compound; system; functional; remark; result
bare ruthenium(0001); "reaction Ru(chd)(CO)3 → C9H7O3Ru* + H* (by C-H scission; Ru(chd)(CO)3 = tricarbonyl(1,3-cyclohexadiene)ruthenium) at a full inhibitor layer of trimethoxy(propyl)silane (bound by Si(nPr)(OMe)3 → SiC6H15O3* + ½ H2; 1.9 per nm²), A = 1.57 nm² per cell"; optB88-vdW//r²SCAN+rVV10; "not checked against measurements; no path to this product was searched; the inhibitors move aside, over an unknown barrier"; reaction energy with the products still adsorbed, referenced to the separated reactants -0.96 eV
the reaction CH3CH* → CH3C* + H* on Al/Ni-terminated NiAl(110); -; r²SCAN+rVV10//rev-vdW-DF2; not checked against measurements; reaction energy with each species adsorbed separately -0.44 eV
surface reaction cyclo[CH(SiH2)CHCHCHCH](ads) → cyclo[CH(SiH)CHCHCHCH](ads) + H(ads) on ScSi(010) with Sc/Si termination (cell with c < a < b); -; optB88-vdW//rev-vdW-DF2; "not checked against measurements; the program warned about an electronic state"; reaction energy with each species adsorbed separately 0.06 eV
reaction Mo(CH3NCH2)(N(CH3)2)3* → Mo(N(CH3)2)3* + CH3NCH2* on Mo(321); -; rev-vdW-DF2; this method puts whole depositions too far uphill; reaction energy with each species adsorbed separately -1.80 eV
surface reaction Ir(CH2CHCH2)3(ads) + O(ads) → Ir(CH2CHCH2)2(ads) + CH2CH(CH2)O(ads) on Ir(211); -; r²SCAN+rVV10//rev-vdW-DF2; this method puts whole depositions too far uphill; reaction energy with each species adsorbed separately 0.12 eV
Si(110) slab with one H adsorbed on each Si atom of the top layer; reaction Si-H* + MoO2Cl2 → Si-(MoO2Cl2·H)*, A = 1.25 nm² per cell; rev-vdW-DF2//r²SCAN+rVV10; not checked against measurements; reaction energy with the products still adsorbed, referenced to the separated reactants -0.46 eV
scission of surface-bound Co(CO)3 into surface-bound Co(CO)2 and CO on the Co/Si termination of CoSi2(110); -; RPBE//rev-vdW-DF2; this method puts whole depositions too far uphill; reaction energy with each species adsorbed separately -0.39 eV
a-SiO2 with an OH site density of 4.1 sites/nm²; "reaction [C4H9O3P]H* + Ru(EtCp)(dmpd) → [C4H9O3P]Ru(EtCp)* + Hdmpd (Ru(EtCp)(dmpd) = (2,4-dimethylpentadienyl)(ethylcyclopentadienyl)ruthenium) at a full inhibitor layer of butylphosphonic acid (bound by BuPO3H2 + OH* → PC4H10O3* + H2O; 3.4 per nm²), A = 1.45 nm² per cell"; ωB97M-V//r²SCAN+rVV10; "not checked against measurements; one patch of a glass that a learned potential made; the slab has a lower form"; reaction energy with the products still adsorbed, referenced to the separated reactants -0.55 eV
reaction TaHCl4* + H* → TaCl4* + H2* on Al-terminated Al3Ta(110); -; RPBE//rev-vdW-DF2; "this method puts whole depositions too far uphill; the program warned about an electronic state"; reaction energy with each species adsorbed separately -0.31 eV
SiBrCl(ads) → SiBr(ads) + Cl(ads) on Si-terminated C54-phase TiSi2(111); -; RPBE//rev-vdW-DF2; not checked against measurements; reaction energy with each species adsorbed separately 0.20 eV
bare tungsten(110); "reaction [I]* + HfCl4 → Cl* + [I]HfCl3 at a full inhibitor layer of iodoethane (bound by EtI → C2H4* + I* + ½ H2; 2.7 per nm²), A = 1.48 nm² per cell"; optB88-vdW//r²SCAN+rVV10; not checked against measurements; reaction energy between isolated reactants and isolated products 0.79 eV
surface reaction Ta(NH)Br3(ads) → Ta(HBr)NBr2(ads) on N-terminated ε-TaN(10-11); -; rev-vdW-DF2; this method puts whole depositions too far uphill; reaction energy with each species adsorbed separately 1.69 eV
a-Al2O3 with an OH site density of 7.2 sites/nm²; "reaction C2H3O2* + H2O → AcOH + OH* at a full inhibitor layer of acetic acid (bound by AcOH + OH* → C2H3O2* + H2O; 5.4 per nm²), A = 1.11 nm² per cell"; rev-vdW-DF2//r²SCAN+rVV10; "r2SCAN+rVV10 missed its lab check on layers' densities and losses; one patch of a glass that a learned potential made; the slab has a lower form"; "reaction energy with the products still adsorbed, referenced to the separated reactants 0.43 eV; reaction energy between isolated reactants and isolated products 1.03 eV; product desorption energy 0.59 eV"
SiCl2CH3* → CH3* + SiCl2* on Cu(111); -; RPBE//rev-vdW-DF2; not checked against measurements; reaction energy with each species adsorbed separately 0.99 eV
the reaction Rh(C2H4)(CO)2* → Rh(CO)2* + C2H4* on Rh(111); -; RPBE//rev-vdW-DF2; this method puts whole depositions too far uphill; reaction energy with each species adsorbed separately 0.36 eV